Calculated properties

C16H10CdN4O2 (#2) by r2SCAN+D3(BJ) => harmonic mean of the directional hole effective masses 2.284 m0, polycrystalline shear modulus in the Voigt-Reuss-Hill approximation 7.49 GPa, Hill Young's modulus EH 19.62 GPa, Poisson's ratio from the Hill-averaged bulk and shear moduli 0.310
C6H9AlF3NO (#14) by HSE06+D3(BJ) (remark: doubtful) => harmonic mean of the directional hole effective masses 4.395 m0
W2Mo2SeTe7 (#156), +2% uniaxial strain along [1-100] by r2SCAN+rVV10 => harmonic mean of the directional hole effective masses 1.296 m0, strain energy 3.866 meV/atom, uniaxial stress σ (positive in tension) 2.485 GPa
Ag2TlNbO4 (#121) by DFT-r2SCAN (remark: doubtful: it relaxed to a cell whose proportions differ from the given one's by over 8%) => harmonic mean of the directional hole effective masses 1.669 m0
Cs3ScF6 (#225) by DFT-r2SCAN => harmonic mean of the directional hole effective masses 2.026 m0
CaFeCl5 (C2/c) by DFT-r2SCAN (remark: not the ground state; doubtful) => harmonic mean of the directional hole effective masses 1.567 m0
Ca2MnSbO6 (#12) by r2SCAN+rVV10 (remark: not the ground state) => harmonic mean of the directional hole effective masses 1.407 m0, maximum site-projected spin moment 3.425 Bohr magnetons
SiF4 (C2/c) by HSE06+D3 (remark: doubtful) => harmonic mean of the directional hole effective masses 7.504 m0